Computed values

Compound, Space group, System, Method, Remark, Result
amorphous indium gallium zinc oxide with an atomic ratio of In:Ga:Zn = 1:1:4, -, "O atom (bonded to 1 In and 3 Zn; 2.93 Å from the defect) at an O vacancy (charge 0; the missing O was bonded to 2 In and 2 Zn; nearest metals In at 1.8 Å, In at 2.2 Å, Zn at 2.4 Å, Zn at 3.0 Å and Zn at 3.4 Å)", r2SCAN meta-GGA, such values missed their lab check; a learned potential made the glass; it may ionize in a larger cell, ¹⁷O quadrupolar coupling constant C_Q 2.11 MHz; electric field gradient asymmetry parameter 0.25
PtSi, No. 62, point defect V_Pt, PBEsol + dilute-defect thermodynamics, "not checked against measurements; the crystal distorts easily, so it may depend on the cell", effective defect formation energy in the stoichiometric compound at low temperature 0.48 eV
intermediate in the gas-phase ligand-exchange reaction CrO₂Cl₂ + BH₃ → CrH(O)₂Cl + BH₂Cl, -, "singlet, with both the old and the new bonds", PW6B95-D3(BJ)//ωB97X-D3(BJ), not checked against measurements, 298 K enthalpy referenced to the isolated reactants -47.7 kJ mol⁻¹
non-crystalline InGaZnO₄, -, "O vacancy holding two H (charge +1; as H2; the missing O was bonded to 2 In and 1 Ga; nearest metals In at 2.1 Å, Ga at 2.3 Å, In at 3.0 Å, Ga at 3.7 Å and Ga at 3.8 Å)", HSE06 on r2SCAN geometries, not checked against measurements; a learned potential made the glass; it may ionize in a larger cell; this form is never the stable one in HSE06, "rms EPR linewidth ΔB_rms (whole pattern, In, Ga and H hyperfine structure) 695.4 mT; rms EPR linewidth ΔB_rms (whole pattern, In, Ga and H hyperfine structure, top-contributing nucleus left out) 21.0 mT; unpaired-spin participation ratio relative to the cell size (about 170 atoms) 0.022"
CuAl, No. 12, "point defect Si_Al, the 4i Al site whose nearest neighbor is Cu at 2.50 Å, cell with β = 125°", r2SCAN + defect scattering theory, not checked against measurements, "average residual resistivity per at.% over crystal directions, dilute limit 1.56 μΩ cm per at.%; Δρ_0,a/c in the dilute limit 1.71 μΩ cm per at.%; Δρ_0,b/c in the dilute limit 1.49 μΩ cm per at.%; c-axis residual resistivity per atomic percent in the dilute limit 1.27 μΩ cm per at.%"
gas-phase dissociative electron attachment e⁻ + AlH(OMe)2 → AlH(OMe)⁻ + OCH3, -, -, ωB97M-V//ωB97X-D3(BJ), not checked against measurements, 0 K thermochemical limit for the reaction 3.74 eV
amorphous HfO₂ with 5.0 HCl nm⁻² adsorbed on the clean surface, -, 1.20 nm² cell, RPBE//r2SCAN+rVV10, "a rebuilt layer, which a real surface needn't reach; one patch of a glass that a learned potential made", "vacuum level shift relative to the unmodified surface, referenced to the electrostatic potential deep in the slab 0.38 eV"
H₃PO₄-induced splitting of GaCl₂(H₂O)-AsH₂ (GaAs model cluster) at its Ga–As bond under aqueous conditions, -, "3 further explicit waters, etchant at 1 mol/L, a path on which the metal first binds the new group", r2SCAN-D4/SMD//B3LYP-D4, this method missed its lab check; includes the metal's uptake of water; the metal may hold too few waters, "G(reactant complex) − G(separated reactants) at 25 °C 2.8 kJ mol⁻¹; ΔG_TS1 relative to the sum of the isolated reactants (Ga–O bond making, T = 25 °C) 35.4 kJ mol⁻¹; Gibbs energy change at 25 °C from the separated reactants to the first intermediate (bond uncleaved, metal bearing a new group other than water) -25.4 kJ mol⁻¹; G(TS2, 2 H transfers) − G(separated reactants) at 25 °C 23.3 kJ mol⁻¹; ΔG(separated reactants → Int2) at 25 °C, with the bond still intact and a new ligand other than water on the metal -0.8 kJ mol⁻¹; free energy of the third transition state (Ga-As bond breaking) with respect to the isolated reactants at 25 °C 5.7 kJ mol⁻¹"
AlSb, F-43m, interstitial Mg, r2SCAN+rVV10, the guest may have taken a host atom's site, "nearest-neighbour Mg–Sb distance, charge state 0 2.63 angstrom"
monoclinic HfO₂(010) sandwiched between TiN(001) electrodes, -, O atom (bonded to 4 Hf at 2.13 to 2.46 Å and 1 Ti at 2.30 Å; 2.2 Å into the monoclinic HfO2(010) from the electrode's outer plane) in a stack, r2SCAN ΔSCF, "atoms' shifts narrowly missed their lab check; one small model of the interface; the stack has a lower, rebuilt form; the oxide's binding energies are probably too high", O 1s core-level binding energy referenced to E_F and calibrated against one experimental peak 531.92 eV
AlN, P63mc, "cleavage on the (01-12) plane, wurtzite structure, with a stepped cut in a cell of 6.21 × 7.96 Å at 67°", r2SCAN+rVV10 on r2SCAN geometries, not checked against measurements; may depend on the slab's thickness, "relaxed W_sep (two-surface total, lowest-energy r2SCAN geometry found) 6.78 J/m^2"
"polar orthorhombic (Pca21) ZrO2 with La on 6.25% of the cation sites, compensating vacancies on 1.56% of the O sites and uncompensated vacancies on 1.56% of the O sites", -, "stress-free, one quasi-random Zr30La2O62 cell, single domain, axis 1 the long one and 3 along the polarization as counted from fluorite", r2SCAN meta-GGA, "not checked against measurements; the gap is narrow, which makes responses unsure", stiffness matrix element C44 81 GPa; stiffness matrix element C55 71 GPa; stiffness matrix element C66 101 GPa
α-cristobalite SiO2(101) with 4.9 single silanols per nm², -, "etch step (*O)SiF3 + HF(g) → *OH + SiF4(g) (HF breaking the last Si-O back bond), 1.63 nm² cell", r2SCAN+rVV10, this method missed its lab check on barriers, ΔE‡ relative to the adsorbed reactants 1.19 eV; transition-state energy relative to the separated reactants 0.55 eV; backward barrier from the surface-bound products 0.93 eV
reaction Mo((CH3)3CN)2(CH3NCH2)(N(CH3)2)* → Mo((CH3)3CN)2(N(CH3)2)* + CH3NCH2* on Mo(110), -, -, rev-vdW-DF2, this method puts whole depositions too far uphill, reaction energy with each species adsorbed separately -0.96 eV
reaction Ir(acac)* → Ir(CH3C(O)CC(CH3)O)* + H* on Ir(111), -, acac: acetylacetonate, harmonic transition-state theory on optB88-vdW//rev-vdW-DF2, the same calculation in rev-vdW-DF2 missed its lab check on barriers, "log10 of the forward rate constant in s⁻¹ at 200 °C 4.5; log10 of the forward rate constant in s⁻¹ at 300 °C 6.0; log10 of the forward rate constant in s⁻¹ at 400 °C 7.2; log10 k_b (s⁻¹ per site, unit coverages) at 300 °C 4.3"
wurtzite AlN alloyed with B at 4.17% of the cation sites, -, "(0001) film at +2% biaxial strain, one quasi-random Al46B2N48 cell", DFT-LDA, not checked against measurements, unit-cell dimension a 3.128 angstrom; lattice parameter c 4.848 angstrom
the gas-phase dissociation TaOBr⁻ → TaO⁻ + Br, -, -, ωB97M-V//ωB97X-D3(BJ), not checked against measurements, 0 K dissociation energy 4.70 eV
metathesis reaction TaCl₅ + Al(C₂H₅)₃ → Ta(C₂H₅)Cl₄ + Al(C₂H₅)₂Cl in the gas phase, -, -, PBE0-D3(BJ)//ωB97X-D3(BJ), not checked against measurements, heat of reaction ΔH at 298 K -55.0 kJ mol⁻¹
amorphous indium zinc oxide with an atomic In:Zn ratio of 1:3, -, "Zn atom (neighbours O at 1.98, 1.98 and 2.06 Å; H at 1.64 Å; nearest metal Zn at 2.88 Å; 1.64 Å from the defect) at an O vacancy holding two H (charge 0; as two H on metals; the missing O was bonded to 1 In and 3 Zn; nearest metals Zn at 2.1 Å, Zn at 2.1 Å, Zn at 2.3 Å, In at 2.3 Å and Zn at 3.2 Å)", LAK ΔSCF on r2SCAN geometries, not checked against measurements; a learned potential made the glass, "Zn 2p chemical shift in binding energy, referenced to the average of all Zn sites in the defect-free film 0.35 eV"
ion-pair production in the gas phase (e + SiHCl₂Br → SiHClBr⁺ + Cl⁻ + e), -, -, CCSD(T)//ωB97X-D3(BJ), not checked against measurements, 0 K thermochemical limit for the reaction 8.84 eV
diamond cubic Si, Fd-3m, "Mg on Si's site, charge -1, spin 1/2, about C3v symmetry, nucleus: Si with 4 Si at 2.32 to 2.36 Å, 2.32 Å from the atom with the most spin, mean of 3 alike", DD-PBE0 on HSE06 geometries, "rough, as it's sensitive to the k-mesh; the isotropic part lacks core polarization", ²⁹Si isotropic hyperfine coupling constant 4.81 MHz; b(²⁹Si) (A∥ = a + 2b) -2.41 MHz
S_Sn substitutional impurity in free-standing monolayer SnS with a puckered honeycomb lattice, -, -, r2SCAN+rVV10, the same atoms are lower as another defect; such values missed their lab check, (2+/0) level relative to the valence band maximum -0.06 eV; (2+/0) level's depth below the conduction band minimum 1.93 eV; CTL (+2/0) w.r.t. vacuum -5.01 eV
reaction Ti(CH3)2Cp2(g) + Si2Cl6(g) + 7 H2(g) → TiSi2(s) + 6 C2H4(g) + 6 HCl(g), -, -, ωB97M(2) with measured sublimation enthalpies and rev-vdW-DF2's formation energy of the solid, the same calculation in ωB97M-V missed its lab check, ΔH_298K for the reaction 5.25 eV
SiH₃N(CH₃)₂(ads) → SiH₂N(CH₃)₂(ads) + H(ads) on Si-terminated TaSi₂(101̄2), -, -, optB88-vdW//rev-vdW-DF2, not checked against measurements, reaction energy with each species adsorbed separately -0.52 eV
gaseous P(vinyl), -, name: vinylphosphorus, ωB97X-D3(BJ), -, zero-point vibrational energy 1.156 eV; harmonic frequency of the softest vibrational mode 624 1/cm; harmonic wavenumber of the highest-frequency mode 3278 1/cm
the reactant complex of the gas-phase ligand exchange NbCl5 + AlH(CH3)2 → NbHCl4 + Al(CH3)2Cl, -, singlet, PBE0-D3(BJ)//ωB97X-D3(BJ), not checked against measurements, 298 K enthalpy referenced to the isolated reactants -76.7 kJ mol⁻¹
In(EtCp) adsorbed on bare Cu(111), -, "coverage 1.14 per nm², intact", r2SCAN+rVV10, -, net Bader charge of the adsorbate 0.31 e; ΔΦ -0.92 eV
reaction of [In(OH)₃(NH₂)]⁻ with H₂O₂ in water to give [In(OH)₃(OOH)]⁻ and NH₃, -, "undissociated molecules at 1 mol/L in pure water, no explicit solvent", DLPNO-CCSD(T)/CBS//B3LYP-D4 plus ωB97M-V/SMD solvation, checked against only a few measurements, ΔG at 25 °C -44.4 kJ mol⁻¹
hydroxylated m-ZrO₂(1̄11) surface (4.5 bridging OH/nm²), -, "reaction O-H* + MoO2Cl2 → O-MoO2Cl* + HCl at a full inhibitor layer of butanethiol (bound by BuSH + OH* → C4H9S* + H2O; 3.0 per nm²), less one molecule per cell,, 1.33 nm² cell, gas at 10 Pa", transition-state theory on HSE06-D3(BJ)//r2SCAN+rVV10, "not checked against measurements; from a constrained structure, not a true saddle; the products lie above the transition state; the separated products may be too high; with estimated vibrations", "base-10 logarithm of the per-site net rate in s⁻¹ at 250 °C, assuming no competing reactions -1.7; base-10 logarithm of the per-site net rate in s⁻¹ at 400 °C, assuming no competing reactions 1.6; base-10 logarithm of the per-site net rate in s⁻¹ at 550 °C, assuming no competing reactions 3.6"
NiSi₂, No. 225, point defect Ni_Si, r2SCAN + defect scattering theory, not checked against measurements; the real crystal may never be dilute in its defects, residual resistivity per atomic percent in the dilute limit 14.3 μΩ cm per at.%
"bare, distorted (100) surface of cubic TaN", -, "surface Ta atom (bonded to H and 5 N; 0.5 Å below the adsorbate-free surface's top heavy atom) beside reacted EtCOOH (split into C3H5O2 (on Ta) and H (on Ta)), coverage 0.65 per nm²", PBEsol ΔSCF on r2SCAN+rVV10 geometries, "its lab check passed, but had no case like this; the thin slab distorts; the surface is metastable, as it has a lower form; the slab is probably too thin, so it may be 0.4 eV off; its calibration, in a metal, may not carry over; other products may be lower", Ta 4f7/2 core-level binding energy relative to E_F (calibrated against one experimental peak) 23.58 eV
an isolated pair of neutral Co and Kr atoms, -, "lowest electronic state found, relative to the separate atoms", scalar-relativistic PBE0, not checked against measurements, potential energy of interaction with the atoms 1.2 Å apart 44.12 eV; potential energy of interaction with the atoms 1.3 Å apart 28.68 eV; potential energy of interaction with the atoms 1.4 Å apart 18.58 eV; potential energy of interaction with the atoms 1.5 Å apart 12.08 eV; potential energy of interaction with the atoms 1.6 Å apart 7.911 eV; potential energy of interaction with the atoms 1.8 Å apart 3.586 eV